Computed values

formula; space group; method; net magnetic moment μ [μB/atom]
Rh2O3; R-3c; HSE06 hybrid DFT; 0.00
LuCo2Ge2; I4/mmm; r2SCAN meta-GGA; 0.00
Zn2GeSe4; I-4; r²SCAN+rVV10; 0.00
Lu2Cd3Sn3; Fmmm; DFT-LDA; 0.00